First-principles data

When TiSiO$_{4}$ (Cmmm) is calculated with r2SCAN, the maximum first-shell Si–neighbour separation r$_{max}$ is 1.807 angstrom.
We ran r2SCAN on Si$_{4}$CGe$_{3}$ (Amm2) (under 12 GPa pressure) and found that its maximum first-shell Si–neighbour separation r$_{max}$ is 2.286 angstrom and its volumetric change is -9.667 %.
We ran r2SCAN on ordered Ge$_{0.5}$Si$_{0.5}$O$_{2}$ (Cmmm) (under 9 GPa pressure) and found that its maximum first-shell Si–neighbour separation r$_{max}$ is 1.783 angstrom and its volumetric change is -2.965 %.
When CaLaNi$_{2}$Si$_{4}$ (Amm2) is calculated with r2SCAN, the maximum first-shell Si–neighbour separation r$_{max}$ is 2.427 angstrom.
When Ba2Rh2Si3Ge3 (C2) (-2.25% uniaxial strain along [001]) is calculated with r2SCAN, the maximum first-shell Si–neighbour separation r$_{max}$ is 2.697 angstrom and the mean strain normal to the load axis is 0.679 %.
When ordered Ge$_{0.125}$Si$_{0.875}$ (Pmm2) (uniaxial strain ∥ [001]: +2%) is calculated with r2SCAN, the maximum first-shell Si–neighbour separation r$_{max}$ is 2.406 angstrom and the mean strain normal to the load axis is -0.508 %.
When Cu$_{2}$SiS$_{3}$ (Cmc2$_{1}$) is calculated with HSE06, the maximum first-shell Si–neighbour separation r$_{max}$ is 2.243 angstrom.
When Cu$_{2}$ZnSiS$_{4}$ (Pc) ((001)-plane biaxial strain: +0.75%) is calculated with r2SCAN, the maximum first-shell Si–neighbour separation r$_{max}$ is 2.154 angstrom and the out-of-plane strain normal to (001) is -0.614 %.
We ran r2SCAN on Si$_{2}$CN$_{4}$ (Aea2) ((001)-plane biaxial strain: -0.5%) and found that its maximum first-shell Si–neighbour separation r$_{max}$ is 1.724 angstrom and its out-of-plane strain normal to (001) is 0.168 %.
We ran r2SCAN on ordered Sn$_{0.125}$Si$_{0.875}$ (Amm2) (uniaxial strain ∥ [001]: +1.5%) and found that its maximum first-shell Si–neighbour separation r$_{max}$ is 2.540 angstrom and its mean strain normal to the load axis is -0.397 %.
We ran r2SCAN on SiO2 (Cc) (+0.8% biaxial strain in the (010) plane) and found that its maximum first-shell Si–neighbour separation r$_{max}$ is 1.614 angstrom.
When BaAg$_{2}$SiS$_{2}$Te$_{2}$ (C2) ((001)-plane biaxial strain: +1.6%) is calculated with HSE06, the maximum first-shell Si–neighbour separation r$_{max}$ is 2.117 angstrom and the out-of-plane strain normal to (001) is -0.902 %.
When Zr$_{2}$CoSi$_{2}$ (C2/m) (uniaxial strain ∥ [100]: -2%) is calculated with r2SCAN, the maximum first-shell Si–neighbour separation r$_{max}$ is 2.839 angstrom and the mean strain normal to the load axis is 0.554 %.
When Hf2PdSi2 (Immm) (at 4.5 GPa) is calculated with r2SCAN, the maximum first-shell Si–neighbour separation r$_{max}$ is 2.405 angstrom and the volumetric change is -2.462 %.
We ran r²SCAN+D3(BJ) on SiTe (Cmc2$_{1}$) ((010)-plane biaxial strain: -1%) and found that its maximum first-shell Si–neighbour separation r$_{max}$ is 2.525 angstrom and its out-of-plane strain normal to (010) is 0.935 %.
When MgSiO3 post-perovskite (Cmcm) (-1% uniaxial strain along [010]) is calculated with r2SCAN, the maximum first-shell Si–neighbour separation r$_{max}$ is 1.801 angstrom and the mean strain normal to the load axis is 0.129 %.